| Crystal | System | Method | Remark | Result |
|---|---|---|---|---|
| freestanding (100)-oriented nonpolar Pbcn ZrO2 thin film with a thickness of 6 cation layers | indexed with a = 5.0 Å, b = 5.6 Å, c = 5.2 Å, 1 × (O → 2 F) per 29 Å² surface cell on each side | HSE06 on r2SCAN+rVV10 geometries | not checked against measurements; the Pbcn crystal isn't quite a minimum; the k-mesh can miss a band edge | two-surface average ionization energy (IE) 9.58 eV; EA (average of both surfaces) 3.88 eV; calculated E_gap (counting any surface states) 5.71 eV |
| slab model of the tetragonal Hf0.5Zr0.5O2 (001) surface (P42/nmc, free-standing, 6 cation layers) | layered order with alternate Hf and Zr planes, 3.6 × 3.6 × 5.2 Å reference cell for indices, +1.5% biaxial lattice strain, no surface passivation | one-shot HSE06 on r2SCAN+rVV10 orbitals and geometries | this method missed its lab check; it may have no barrier to the lower form; only metastable; the k-mesh can miss a band edge | E_vac − E_VBM(bulk) averaged over both surfaces 8.65 eV |
| freestanding (100)-oriented nonpolar Pbcn HfO2 thin film with a thickness of 6 cation layers | hkl for a 4.9 × 5.7 × 5.2 Å cell, ε_biax = -3%, bare | HSE06 on r2SCAN+rVV10 geometries | not checked against measurements; it may have no barrier to the lower form; only metastable; the k-mesh can miss a band edge | ionisation energy I measured to the upper of the slab's two vacuum levels 7.89 eV; E_vac − E_VBM at the surface with the lower E_vac 7.64 eV; higher-vacuum-level-side electron affinity 3.00 eV; electron affinity χ at the face with the lower vacuum level 2.75 eV |
| free-standing GeO2(110) thin film (rutile, P42/mnm, 8 cation layers) | before adsorption | r2SCAN+rVV10 | the same calculation in HSE06 missed its lab check; the k-mesh can miss a band edge | E_vac − E_VBM(bulk) averaged over both surfaces 8.48 eV |
| a free-standing (111) film of 6 cation layers cut from brookite (Pbca) TiO2 | indexed on a 9.2 × 5.4 × 5.1 Å cell, bare | one-shot HSE06 on r2SCAN+rVV10 orbitals and geometries | not checked against measurements; the k-mesh can miss a band edge | two-surface average ionization energy (IE) 8.29 eV |